DFT results

crystal & system & functional & remark & molecular adsorption energy, E(surface + molecule) − E(surface) − E(molecule) [eV] \\
\hline
bare TiN(100) slab & bis(ethylcyclopentadienyl)ruthenium adsorbed on a full inhibitor layer of chlorotrimethylsilane (bound by SiMe3Cl → SiC3H9* + Cl*; 2.2 per nm²), simulation cell cross-section 1.78 nm² & r2SCAN+rVV10 & not checked against measurements & -0.78 \\
bare Ru(0001) slab & (cyclopentadienyl)tris(dimethylamido)hafnium adsorbed on a full inhibitor layer of pivalic acid (bound by tBuCOOH → C5H9O2* + ½ H2; 3.8 per nm²), simulation cell cross-section 1.57 nm² & r2SCAN+rVV10 & not checked against measurements & -0.64 \\
amorphous Si3N4 with 4.3 NH2 and 4.3 NH per nm² & tetrakis(dimethylamido)hafnium adsorbed on a full inhibitor layer of acetic acid (bound by AcOH + NH2* → C2H3O2* + NH3; 4.3 per nm²), 1.16 nm² cell & optB88-vdW//r2SCAN+rVV10 & not checked against measurements; one patch of a glass that a learned potential made; the slab has a lower form & -1.09 \\
bare W(110) & tricarbonyl(trimethylenemethane)ruthenium adsorbed on a full inhibitor layer of butylphosphonic acid (bound by BuPO3H2 → PC4H10O3* + ½ H2; 5.4 per nm²), less one molecule per cell,, 1.48 nm² cell & rev-vdW-DF2//r2SCAN+rVV10 & not checked against measurements; the reference layer relaxed to a lower form & -0.35 \\
hydroxylated monoclinic ZrO$_2$ ($\bar{1}$11) surface with a bridging OH density of 4.5 nm⁻² & tetrakis(dimethylamido)hafnium adsorbed on a full inhibitor layer of ethanol (bound by EtOH + OH* → C2H5O* + H2O; 4.5 per nm²), less one molecule per cell,, simulation cell cross-section 1.33 nm² & rev-vdW-DF2//r2SCAN+rVV10 & not checked against measurements; includes a rearrangement of the surface & -0.74 \\
amorphous SiO$_2$ with 4.1×10¹⁴ OH/cm² & (benzene)(1,3-cyclohexadiene)ruthenium adsorbed, simulation cell cross-section 1.45 nm² & rev-vdW-DF2//r2SCAN+rVV10 & not checked against measurements; one patch of a glass that a learned potential made; the slab has a lower form & -0.96 \\
amorphous Al$_2$O$_3$ with 7.2×10¹⁴ OH/cm² & tricarbonyl(cycloheptatriene)molybdenum adsorbed on a full inhibitor layer of acetylacetone (enol) (bound by Hacac + OH* → C5H7O2* + H2O; 3.6 per nm²), less one molecule per cell,, simulation cell cross-section 1.11 nm² & r2SCAN+rVV10 & not checked against measurements; one patch of a glass that a learned potential made; the slab has a lower form & -0.73 \\
bare (001) face of TiSi$_2$ in the C54 structure (Strukturbericht notation) & HfCl4 adsorbed on a full inhibitor layer of butanethiol (bound by BuSH → C4H9S* + H*; 5.1 per nm²), simulation cell cross-section 1.57 nm² & optB88-vdW//r2SCAN+rVV10 & not checked against measurements; the slab has a lower form & -0.56 \\
amorphous WO$_3$, OH coverage 4.1 nm⁻² (native WOx model) & Mo(C6H6)2 adsorbed, simulation cell cross-section 1.46 nm² & rev-vdW-DF2//r2SCAN+rVV10 & not checked against measurements; a structure isn't fully relaxed; an electron probably moves on adsorption; may be too low, as electrons probably enter the slab's coarsely sampled conduction band; one patch of a glass that a learned potential made; the adsorbed molecule is an ion & -1.26 \\
bare NiAl(110) slab & bis(cyclopentadienyl)ruthenium adsorbed, simulation cell cross-section 0.92 nm² & rev-vdW-DF2//r2SCAN+rVV10 & not checked against measurements & -0.58 \\
bare Mo(110) slab & MoO2Br2 adsorbed on a full inhibitor layer of acetylacetone (enol) (bound by Hacac → C5H7O2* + ½ H2; 3.3 per nm²), simulation cell cross-section 1.54 nm² & rev-vdW-DF2//r2SCAN+rVV10 & not checked against measurements; it binds more strongly between the inhibitors; the adsorbed precursor is ionized, so this holds only at about one per cell & -0.70 \\
amorphous HfO$_2$ with 6.7×10¹⁴ OH/cm² & tricarbonyl(trimethylenemethane)ruthenium adsorbed on a full inhibitor layer of aniline (bound by aniline + OH* → C6H6N* + H2O; 4.2 per nm²), simulation cell cross-section 1.19 nm² & r2SCAN+rVV10 & not checked against measurements; one patch of a glass that a learned potential made & -0.49 \\
bare Pt(111) slab & tetrakis(dimethylamido)hafnium adsorbed on a full inhibitor layer of aniline (bound by aniline → aniline*; 1.8 per nm²), simulation cell cross-section 1.67 nm² & rev-vdW-DF2//r2SCAN+rVV10 & not checked against measurements & -1.00 \\
amorphous TiO$_2$ with 4.1×10¹⁴ OH/cm² & bis(ethylcyclopentadienyl)ruthenium adsorbed on a full inhibitor layer of acetic acid (bound by AcOH + OH* → C2H3O2* + H2O; 4.1 per nm²), less one molecule per cell,, simulation cell cross-section 1.46 nm² & HSE06-D3(BJ)//r2SCAN+rVV10 & not checked against measurements; one patch of a glass that a learned potential made & -1.27 \\
amorphous InGaZnO$_4$ with 6.9×10¹⁴ OH/cm² & MoO2Cl2 adsorbed on a full inhibitor layer of (dimethylamino)trimethylsilane (bound by SiMe3(NMe2) + H* → SiC3H9* + C2H7N; 3.4 per nm²), simulation cell cross-section 1.16 nm² & HSE06-D3(BJ)//r2SCAN+rVV10 & not checked against measurements; one patch of a glass that a learned potential made; the slab has a lower form & -0.42 \\
amorphous MoO3 with 4.1 OH per nm² (a model of molybdenum's native oxide) & bis(acetylacetonato)dicarbonylruthenium adsorbed, 1.46 nm² cell & optB88-vdW//r2SCAN+rVV10 & not checked against measurements; one patch of a glass that a learned potential made & -1.36 \\